Calculated properties

Calculations on the reaction O-WCl4* + H2 → O-WHCl3* + HCl (co-reactant's ligand exchange; following O-H* + WCl5 → O-WCl4* + HCl; the grafted W is bonded to one O and one OH of the surface) on low-cristobalite SiO2(101) with 4.9 single silanol groups per square nanometre (periodic surface cell, 1.63 nm²) with transition-state theory on rev-vdW-DF2//r²SCAN+rVV10 (remark: r2SCAN+rVV10 missed its lab check on barriers; the products lie above the transition state) yield a log10 of the rate of crossing the barrier in s⁻¹ (from the gas at 1 Torr, per free site, 100 °C) of -9.2, a log10 of the rate of crossing the barrier in s⁻¹ (from the gas at 1 Torr, per free site, 200 °C) of -6.3, a log10 of the rate of crossing the barrier in s⁻¹ (from the gas at 1 Torr, per free site, 300 °C) of -4.4 and a log10 of the rate of crossing the barrier in s⁻¹ (from the gas at 1 Torr, per free site, 400 °C) of -3.0.